Computed values

With r2SCAN, we obtain for a Zn atom (with a share of the trapped electrons; neighbours O at 2.03, 2.03 and 2.30 Å; nearest metal Ga at 2.55 Å; 5.51 Å from the defect) at interstitial H (charge -1; as a hydroxyl; nearest metals Zn at 2.5 Å, Zn at 2.5 Å, Ga at 2.7 Å, In at 2.9 Å and Ga at 3.0 Å) in amorphous InGaZnO4 (remark: a learned potential made the glass; it may ionize in a larger cell; metals trap two of the electrons, and in HSE06 such forms are almost never as stable as charge +1) an increase in s-electron count within the atomic sphere relative to the same atom without the defect of 0.06.